First-principles data

OFR2 predicts that MoNbTe$_4$ (Amm2, orthorhombic) (under uniaxial strain of -0.8% in the [100] direction) has a DOS within ~0.2 eV of E$_F$ of 0.603 states/eV per atom.

DFT (r2SCAN) gives GaPtTi$_4$ (I422, tetragonal) (using the Zr$_4$PtGa cell parameters) a calculated E$_{gap}$ of 0.00 eV.

DFT (PBEsol) gives tetragonal scheelite BiVO4 (I41/a) an orientationally averaged effective hole mass (harmonic average) of 1.159 m0.

AM05 predicts that Hf4Pd5In (P4/mmm) (remark: doubtful: it includes the strain energy of another functional's geometry) has a heat of formation of -0.63 eV atom⁻¹.